Simulation summary

formula, symmetry, case, method, remark, result
monoclinic Sb2Te3, C2/c, -, PBE+D3(BJ), -, average DOS within approximately ±0.2 eV of the Fermi level 0.374 states/eV per atom; ΔE relative to C2/m 57.38 meV atom⁻¹
orthorhombic InCuNi2, Amm2, -, LAK, -, average DOS within approximately ±0.2 eV of the Fermi level 0.437 states/eV per atom
rhombohedral Hg2AsCl, R3m, -, PBE+D3(BJ), -, average DOS within approximately ±0.2 eV of the Fermi level 0.166 states/eV per atom
hexagonal NbTe2, P6_3/mmc, -, PBE+D3(BJ), -, average DOS within approximately ±0.2 eV of the Fermi level 0.813 states/eV per atom
hexagonal RuZrSi, P-62m, 3 GPa, GGA-PBEsol, -, average DOS within approximately ±0.2 eV of the Fermi level 0.436 states/eV per atom
SiSeH2, P4/mmm, -, GGA-PBE, -, average DOS within approximately ±0.2 eV of the Fermi level 0.338 states/eV per atom; Fermi velocity averaged over the Fermi surface 6.481 10⁵ m/s
Ta3Nb3Sn2, Pmm2, -, r2SCAN meta-GGA, -, average DOS within approximately ±0.2 eV of the Fermi level 1.059 states/eV per atom
monoclinic Sn3In2Ag2Au3, C2/m, -, GGA-PBEsol, -, average DOS within approximately ±0.2 eV of the Fermi level 0.365 states/eV per atom
MoSn2S3Se3, P3m1, at 0.5 GPa, GGA-PBE, doubtful, average DOS within approximately ±0.2 eV of the Fermi level 0.200 states/eV per atom
hexagonal InN, P-6m2, -, DFT-LDA, -, average DOS within approximately ±0.2 eV of the Fermi level 0.166 states/eV per atom; Fermi velocity averaged over the Fermi surface 4.098 10⁵ m/s; energy relative to wurtzite 544.5 meV atom⁻¹
LaFe2BiO6, R32, -, GGA-PBE, -, average DOS within approximately ±0.2 eV of the Fermi level 0.525 states/eV per atom; spin polarization ratio near the Fermi energy -51.24 %; largest atomic spin magnetic moment 2.851 Bohr magnetons
TaWMoS6, P3m1, +0.75% biaxial strain in the (0001) plane, DFT-LDA, -, average DOS within approximately ±0.2 eV of the Fermi level 0.271 states/eV per atom